1. ZnCoSnO4 in #74: r2SCAN+U shifted to the HSE06 gap index of refraction along a at a wavelength of 589 nm 1.99, b-axis refractive index at 589 nm 2.04, refractive index at 589 nm for light polarized along c 2.02
2. C8H12IN3 in P-1: r2SCAN+rVV10 energy offset between the first and second valence bands 0.07 eV
3. BaSr2CrF8 in P-1: r2SCAN+U E_above_hull 80 meV per atom, ρ 4.34 g/cm³
4. C4H2N5O6Rb in #7: r2SCAN+rVV10 elastic modulus c46 1.4 GPa
5. stoiberite (Cu5V2O10): r²SCAN conduction-band density-of-states effective mass 5.7 m₀, electron effective density of states (Nc) at 300 K 3.4e+20 per cm³, energy of the next same-spin conduction band above the lowest conduction band 0.00 eV, separation between the spin-up and spin-down conduction band minima 0.28 eV, mh* 3.8 m₀, density of states effective mass of holes 2.9 m₀
6. TlPdH2F8 in P-1: HSE06 theoretical band gap Eg 2.61 eV
7. Hf3Mn2Si4 in #12: r²SCAN main component Vzz of the EFG tensor at Mn -2.34 ×10²¹ V/m², asymmetry parameter of the electric field gradient at Mn 1, magnitude of CQ(Mn) 18.6 MHz, highest zero-field quadrupole resonance frequency of the Mn nuclei 4.94 MHz
8. C24H40O2 in #2: r2SCAN+rVV10 mean net atomic charge of C from Bader analysis 0.08 e, mean net atomic charge of H from Bader analysis 0.01 e, mean net atomic charge of O from Bader analysis -1.14 e
9. C10H14O2 in #4: r2SCAN+rVV10 average Bader volume per C atom 9.7 Å³, average Bader volume per H atom 6.2 Å³, average Bader volume per O atom 15.9 Å³
10. RaSrCrAmO6 in C2/c: HSE06 maximum absolute local magnetic moment on Am (atomic-sphere integration) 3.93 μ_B, maximum absolute local magnetic moment on Cr (atomic-sphere integration) 2.49 μ_B
11. Cu2NiTi3S8 in #166: r²SCAN compression modulus 97 GPa
12. Ag14ZnSn in Amm2: r²SCAN intraband plasma frequency 6.40 eV, rms Fermi velocity ⟨v_F²⟩^(1/2) 9.87 ×10⁵ m/s, λ × ρ0 13.0 ×10⁻¹⁶ Ω m², ħω_p,min 5.92 eV, largest intraband plasma frequency 6.68 eV, best-axis ρλ 11.5 ×10⁻¹⁶ Ω m²